Computed values

Formula; System; Functional; Result
the reactant complex of the gas-phase protolysis RhCl3 + CH3CH(CH3)OH → Rh(CH3CH(CH3)O)Cl2 + HCl; singlet; ωB97X-D3(BJ); total Hirshfeld charge on the first reactant's atoms -0.21 e
complex of WH2Cl3 with AlH2Cl formed when WHCl4 and AlH3 exchange ligands in the gas phase; doublet; ωB97X-V; "total Hirshfeld charge on the first reactant's atoms -0.15 e; net spin population on the first reactant's atoms 0.98"